Simulation summary

BaGaPtSn$_2$ (I4mm)
functional: DFT-r2SCAN
elastic shear modulus: 34.7 GPa
Young's modulus of elasticity: 88.9 GPa
Poisson's ratio: 0.28
mass per unit volume: 8.42 g cm⁻³
bulk modulus −V(∂P/∂V): 67.6 GPa
universal anisotropy index A^U: 0.08